We ran r2SCAN meta-GGA on ScPt5As (P4/mmm) (on the lattice of YPt5As) and found that its density of states within about 0.2 eV of the Fermi energy is 0.243 states/eV per atom, its Hill shear modulus is 60.15 GPa, its aggregate Young's modulus Y (VRH) is 160.2 GPa, its stiffness matrix element C11 is 233.0 GPa, its stiffness matrix element C12 is 134.2 GPa and its stiffness matrix element C13 is 118.7 GPa.